DFT results

We ran HSE06@PBE on an Al$_{5}$PAs$_{4}$(100) slab (I-4) (d$_{slab}$ = 8.9 Å) and found that its E$_{vac}$ − E$_{CBM}$ is 4.49 eV. We ran DFT (PBE) on Ge substituting for B in a sheet of BN (1 in 16) (remark: doubtful) and found that its E$_{vac}$ − E$_{CBM}$ is 4.06 eV. When a Ga$_{3}$As$_{2}$Sb(010) slab (Imm2) (d$_{slab}$ = 18.5 Å) is calculated with HSE06@PBE, the E$_{vac}$ − E$_{CBM}$ is 3.79 eV. When a HfSnO$_{4}$(100) slab (P2$_{1}$/m) (d$_{slab}$ = 11.3 Å) is calculated with DFT (PBE), the E$_{vac}$ − E$_{CBM}$ is 4.94 eV.